amorphous In-Zn mixed oxide with a molar In-to-Zn ratio of 1:1, interstitial H (charge +1) | r2SCAN (remark: not checked against measurements; a learned potential made the glass; without the cell's charged background, about 0.2 eV higher per unit of positive charge; with the core hole its sign may differ; some sites aren't minima in HSE06; some sites include a lasting rearrangement of the glass) | initial-state O 1s binding energy shift (averaged over non-hydroxyl O within 4 Å of the defect, relative to the same atoms in the defect-free structure, mean of 28 sites) 0.07 eV | initial-state O 1s binding energy shift (averaged over non-hydroxyl O within 4 Å of the defect, relative to the same atoms in the defect-free structure, minimum of 28 sites) -0.03 eV | initial-state O 1s BE shift (avg. over non-OH O within 4 Å of the defect vs. same atoms without it, max. of 28 sites) 0.21 eV
2H-AlN, scandium on the aluminum site complexed with lithium on the aluminum site (Sc_{Al}–Li_{Al}), charge 0, spin 1, about Cs symmetry, nucleus: Al with 4 N at 1.87 to 1.89 Å, 1.89 Å from the atom with the most spin, mean of 2 alike | HSE06 (remark: the isotropic part lacks core polarization) | ²⁷Al principal hyperfine constant Aii (smallest in magnitude) -11.8 MHz | intermediate-magnitude principal value of the ²⁷Al hyperfine tensor -13.4 MHz | principal ²⁷Al hyperfine coupling of largest magnitude -13.7 MHz
uncovered (0001) face of titanium, surface Ti atom (bonded to 2 H and 11 Ti; 0.3 Å below the adsorbate-free surface's top heavy atom) beside reacted SiMe3(NHSiMe3) (split into C6H12NSi2 (on Ti) and 7 × H (on Ti)), coverage 0.84 × 10¹⁴ cm⁻² | RPBE ΔSCF on r²SCAN+rVV10 geometries (remark: its lab check passed, but had no case like this; other products may be lower) | Ti 2p3/2 binding energy (referenced to the Fermi level, calibrated to one measured line) 453.36 eV | XPS chemical shift of Ti 2p3/2 from the substrate component -0.37 eV
thermal ALD of Pt on Pt(111) from Pt(CH2CHCH2)2, then CH3CH2I, then H2, doses: 10 Pa for 2 s then 100 Pa for 10 s then 100 Pa for 10 s, with 5 s purges | a mean-field microkinetic model on optB88-vdW//rev-vdW-DF2 (worse than guessing on published processes) (remark: this model missed its lab check; the precursor already loosens a ligand as it lands; the model has no sink for the precursor's carbon, so any that stays limits growth; near this end, growth that counts as self-limited may still rise with the dose) | ALD window lower temperature limit, 50–400 °C scan 275 °C